LiNaTe2Zn [P3m1, no. 156] was studied in DFT (LDA), where its theoretical band gap equals 0.71 eV. Within DFT-HSE06, Au3Ta [Pmmn, no. 59] is found to have a theoretical band gap of 0.00 eV.